Simulation summary

Al3Nb (I4/mmm), D022 structure, in biaxial tension in (001), equal strains in the plane, free along its normal; RPBE; mean in-plane true stress (at 0.8% biaxial strain): 2.40 GPa; mean in-plane true stress (at 2% biaxial strain): 5.67 GPa; mean in-plane true stress (at 4% biaxial strain): 10.2 GPa; mean in-plane true stress (at 6% biaxial strain): 13.9 GPa; mean in-plane true stress (at 8% biaxial strain): 16.7 GPa; mean in-plane true stress (at 10% biaxial strain): 18.8 GPa